Computed values

[hybrid DFT (HSE06)] interstitial C at the interfaces of SiO₂ with both polar surfaces of 4H-SiC, 0.7 Å into the 4H-SiC from interface 2, the C face, (000-1), of 4H-SiC against SiO2, bonded to 1 C + 3 Si at charge +2, bonded to 1 C + 1 H + 2 Si at charge -2 (remark: one site in one model; the defect moves or rebonds away from this site; its depth differs with its charge; this method missed its lab check): defect effective U parameter centered on charge state 0 = 1.39 eV, defect effective U parameter centered on charge state -1 = 1.09 eV
[HSE06-D3(BJ)//r2SCAN+rVV10] α-cristobalite SiO₂(101) at a single-silanol coverage of 4.9 groups/nm², etch step (*O)3SiBr + HF(g) + H2O(g) → (*O)2SiBrF + *OH + H2O(g) (HF breaking the Si-O back bond, with H2O as the proton's relay), 1.63 nm² supercell (remark: not checked against measurements; a better way to the gas may need less): desorption energy E_des of the volatile product = 0.69 eV
[r2SCAN+rVV10 with HSE06 band edges] α-GeTe (R3m), Cl on Te's site, in the growth that favours it most, with chemical potentials relative to the elements of -1.44 eV for Cl and -0.08 eV for Te (remark: not checked against measurements): E_form at the VBM (q = +1) = 0.76 eV, E_form at the VBM (q = -1) = 2.38 eV, formation energy (EF = Eg/2) = 1.12 eV
[DFT (PBEsol)] cubic molybdenum (Im-3m, cubic), [1-11] step on the (110) surface, no reconstruction, monolayer-high, from the (5 4 -1) vicinal surface with 11.5 Å wide terraces (remark: such dipoles came out smaller than the few measured ones): step dipole per period along the edge (positive values lower the work function) = 0.156 D
[RPBE//rev-vdW-DF2] elementary step Al(C₂H₅)₂Cl* → Al(C₂H₅)₂* + Cl* at the Al/Sc-terminated (111) surface of Al₃Sc (remark: no saddle was found on the path): energy of the highest point on the proposed path relative to the adsorbed reactant = 0.16 eV, E_max(proposed path) − E(gas-phase reactant) = -0.35 eV
[DFT (r2SCAN)] amorphous In2O3, O atom (bonded to 4 In; 3.58 Å from the defect) at interstitial H (charge +1; as a hydroxyl; nearest metals In at 2.9 Å, In at 2.9 Å, In at 2.9 Å, In at 3.1 Å and In at 3.1 Å) (remark: not checked against measurements; a learned potential made the glass; without the cell's charged background, about 0.2 eV higher per unit of positive charge; with the core hole its sign may differ): ΔEB(O 1s, initial state) with respect to the pristine-film O average = -0.18 eV, initial-state O 1s core-level binding energy shift relative to the same atom in the defect-free structure = 0.00 eV
[ωB97M-V//ωB97X-D3(BJ)] SbOCl₂⁻ formation by gas-phase elimination of atomic Cl from SbOCl₃⁻ (remark: not checked against measurements): energy change on dissociation at 0 K = 1.62 eV
[optB88-vdW//rev-vdW-DF2] the reaction TiCl* → Ti* + Cl* on Si-terminated TiSi(210) (axes b < c < a) (remark: this method puts whole depositions too far uphill): energy of reaction with all species adsorbed separately = 1.04 eV
[PBEsol on r2SCAN+rVV10 geometries] fluorine impurity occupying the oxygen site at a head-to-tail 90° domain wall parallel to (101) in the tetragonal phase of PbTiO₃, +1 charge state, defect on the (0.5, 0, 0.5) site of the nonpolar parent phase's unit cell, one defect for every 89 Å² of wall (remark: not checked against measurements; the periodic cell distorts the wall's potential step; uncorrected for its images' field, which can attract the wall): binding energy of the defect to the domain wall, positive for attraction = 0.066 eV, energy difference between the two domains (absolute value) = 0.001 eV
[DFT (PBEsol)] nickel disilicide, type-B ledge (close-packed, with a triangular microfacet as its riser) on the (111)-oriented surface, fluorite structure, unreconstructed, terrace ending in a whole Si-Ni-Si layer, one layer high, from the vicinal (553) surface with terraces 14.3 Å wide, third lowest-energy edge termination in PBEsol at midway chemical potentials, whose least coordinated atom is Si with 4 neighbours, with 1 more Si atom per period than the crystal and its terraces would have, mean over the Si atoms with 7 neighbours within 2.80 Å: z − z_bulk (z along the outward normal of the vicinal surface) = 0.01 Å, mean signed deviation of bond lengths from their bulk values = -0.8 %
[r2SCAN+rVV10] W_Se–V_Se complex with both defects in the same Se plane of free-standing monolayer 2H-WSe₂ (remark: not checked against measurements): formation energy when neutral (from bcc W and solid Se) = 8.43 eV, zero-charge formation energy in W-rich growth conditions = 6.81 eV, zero-charge formation energy in Se-rich growth conditions = 10.05 eV
[ωB97M-V//r2SCAN+rVV10] Si(001)-(2×1):H, reaction SiH2(g) + H* → SiH3* (insertion in a surface bond) at a surface Ge atom next to Si, surface cell area 2.36 nm² (remark: not checked against measurements; a structure isn't fully relaxed): reaction energy ΔE, separated reactants → product = -2.83 eV